Simulation summary

Within PBE, Ni$_{7}$Hg$_{5}$B$_{3}$ (Pmma) is found to have a magnetic moment of 0.00 μB per atom.
Within MS2, FeNiB$_{2}$ (Imma) is found to have a magnetic moment of 0.22 μB per atom.
Rb$_{2}$NaFeF$_{6}$ elpasolite was studied in PBEsol, where its magnetic moment equals 0.50 μB per atom.
Co$_{3}$In$_{2}$Te$_{2}$ (R$\bar{3}$m) was studied in PBEsol, where its magnetic moment equals 0.29 μB per atom.
Within PBEsol, TiIn3O6 (R3) (+3.6% uniaxial strain along [11-20], other dimensions held) is found to have a magnetic moment of 0.02 μB per atom.
Within revTPSS, CaMnSO2 (P4/mmm) (at 6 GPa) is found to have a magnetic moment of 0.00 μB per atom.
VMoSe$_{3}$S (P3m1) was studied in optB86b-vdW, where its magnetic moment equals 0.14 μB per atom.
Within PBE+U, EuCo$_{6}$Ge$_{6}$ (Cmcm) is found to have a magnetic moment of 0.53 μB per atom.
Within WC, WCo (Pm$\bar{3}$m) is found to have a magnetic moment of 0.00 μB per atom.
Within PBE, FeAsO$_{4}$ (Cmcm) is found to have a magnetic moment of 0.81 μB per atom.
Ag2CoSiO4 (Pc) was studied in PBE+U, where its magnetic moment equals 0.38 μB per atom.
Within r2SCAN, LaTiAl$_{2}$O$_{6}$ (I$\bar{4}$2m) is found to have a magnetic moment of 0.10 μB per atom.
Co2Au3 (R-3m) was studied in r2SCAN, where its magnetic moment equals 0.80 μB per atom.
MnFeCoNi5 (Pmm2) (+1.2% biaxial strain in the (001) plane) was studied in PBEsol, where its magnetic moment equals 1.29 μB per atom.
Mg$_{3}$FeCr$_{8}$O$_{16}$ (Cm) was studied in r2SCAN, where its magnetic moment equals 0.14 μB per atom.
Within PBEsol, CaCu5-type LaCo$_{5}$ (-1% [1$\bar{1}$00] uniaxial strain) is found to have a magnetic moment of 1.13 μB per atom. When unstrained LaCo5 (P6/mmm) is measured, the saturation moment per atom is 1.22 μB.
Cu$_{2}$Co$_{3}$Ni$_{3}$ (P$\bar{4}$m2) was studied in PBE, where its magnetic moment equals 0.87 μB per atom.
MnZnTe$_{2}$ (Pnnm) was studied in LDA, where its magnetic moment equals 0.69 μB per atom.
SrRuO$_{3}$ (Pm$\bar{3}$m) (with the lattice vectors of SrFeO$_{3}$) was studied in PBE, where its magnetic moment equals 0.22 μB per atom. When unstrained SrRuO3 (GdFeO3-type orthorhombic perovskite, Pnma) is measured, the saturation moment per atom is 0.32 μB (approximate).
NiPd (R$\bar{3}$m) was studied in PBE, where its magnetic moment equals 0.51 μB per atom.
Co$_{2}$Pd (P$\bar{3}$m1) was studied in SCAN, where its magnetic moment equals 1.32 μB per atom.
Co$_{4}$InBi (P$\bar{6}$m2) (under 6 GPa) was studied in PBEsol, where its magnetic moment equals 0.49 μB per atom.
Within SCAN, WReS$_{4}$ (P$\bar{6}$m2) is found to have a magnetic moment of 0.14 μB per atom.
Ru$_{2}$PrSi$_{2}$ (I4/mmm, No. 139) was studied in PBE, where its magnetic moment equals 0.43 μB per atom. Experiment gives it a saturation moment per atom of 0.538 μB (bulk magnetization).